Calculated properties

compound & symmetry & method & lowest optical-branch frequency at the BZ center (negative for an imaginary mode) [1/cm] \\
\hline
CsKH₂I₄ & I422 & HSE06 & 14.14 \\